Q: What does r2SCAN+U+rVV10 give for CrSbBr6 (space group C2)?
A: The volume per atom is 30 Å³/atom.

Task: estimate the r2SCAN result for Yb2Mn12P7 (space group P-6).
Answer: volume per atom 14 Å³/atom